DFT results

We ran DFT-r2SCAN on CaAg (Cmcm) and found that its highest phonon energy is 22 meV.
We ran DFT-r2SCAN on Cu₃Sn (P6₃/mmc) and found that its highest phonon energy is 28 meV.
When NiAs-type IrSb is calculated with PBEsol + spin-orbit coupling, the highest phonon energy is 26 meV.
When TiW₇ (Im3̄m) is calculated with PBEsol + spin-orbit coupling, the highest phonon energy is 39 meV.
We ran DFT-r2SCAN on Zr5Sb3As (P63/mcm) and found that its highest phonon energy is 33 meV.
When BaSr₂Al₂Sn₂ (Immm) is calculated with PBEsol + spin-orbit coupling, the highest phonon energy is 45 meV.
We ran DFT-r2SCAN on La₆As₂P₃Se (C2/m) and found that its highest phonon energy is 32 meV.
When HfNb₁₅ (Pm3̄m) is calculated with DFT-r2SCAN, the highest phonon energy is 26 meV.
When electrons in 2H-MoSe2 (P63/mmc) is calculated with PBEsol on HSE06 bands + spin-orbit coupling, the highest phonon energy is 43 meV.
We ran DFT-r2SCAN on NaPt₃B (P6/mmm) and found that its highest phonon energy is 76 meV.
When 3R-CaGe₂ (R3̄m) is calculated with DFT-r2SCAN, the highest phonon energy is 32 meV.
We ran DFT-r2SCAN on HfTa₃C₄ (Pm3̄m) and found that its highest phonon energy is 92 meV.
We ran PBEsol + spin-orbit coupling on Sc₂SbSe (Pmmn) and found that its highest phonon energy is 34 meV.
We ran DFT-r2SCAN on Li3Al2 (R-3m) and found that its highest phonon energy is 50 meV.
We ran DFT-r2SCAN on Sc₄As₃Se (Cmmm) and found that its highest phonon energy is 34 meV.
When LaRh₆Si₄ (P6̄m2) is calculated with DFT-r2SCAN, the highest phonon energy is 48 meV.
We ran DFT-r2SCAN on Sc3Zn3N (Fd-3m) and found that its highest phonon energy is 57 meV.
We ran DFT-r2SCAN on LaIrAs (I41md) and found that its highest phonon energy is 30 meV.
When TiZnGaAl (Pmmm) is calculated with DFT-r2SCAN, the highest phonon energy is 44 meV.
When B19 MoIr is calculated with PBEsol + spin-orbit coupling, the highest phonon energy is 34 meV.
When YZn₃Si (I4mm) is calculated with DFT-r2SCAN, the highest phonon energy is 46 meV.
We ran PBEsol on HSE06 bands on conduction-band electrons in ordered CdTe₀.₂₅Se₀.₇₅ (P4̄3m) and found that its highest phonon energy is 24 meV.
We ran DFT-r2SCAN on YRh₃C (Pm3̄m) and found that its highest phonon energy is 76 meV.
We ran DFT-r2SCAN on D0a MoNi₃ and found that its highest phonon energy is 36 meV.
We ran DFT-r2SCAN on LaPdTl (P6̄2m) and found that its highest phonon energy is 18 meV.
When TbAl₂Ge₂ (P3̄m1) is calculated with DFT-r2SCAN, the highest phonon energy is 40 meV.
When CaPdIn₄ (Cmcm) is calculated with DFT-r2SCAN, the highest phonon energy is 23 meV.
We ran DFT-r2SCAN on L12 VRh₃ and found that its highest phonon energy is 35 meV.
We ran PBEsol + spin-orbit coupling on La2IrIn8 (P4/mmm) and found that its highest phonon energy is 22 meV.
We ran DFT-r2SCAN on ordered ScSe₀.₂₅S₀.₇₅ (Cmmm) and found that its highest phonon energy is 47 meV.
When Li₁₅Pd₄ (I4̄3d) is calculated with DFT-r2SCAN, the highest phonon energy is 56 meV.
When ZrNbC2 (R-3m) is calculated with DFT-r2SCAN, the highest phonon energy is 84 meV.